Calculated properties

At the r2SCAN meta-GGA level, AuNiTa (C2/m, no. 12) shows a C_abs/V of a small sphere in water (400–700 nm) of 9.4 μm²/μm³ and a C_abs/V of a small sphere in water (700–1350 nm) of 4.2 μm²/μm³.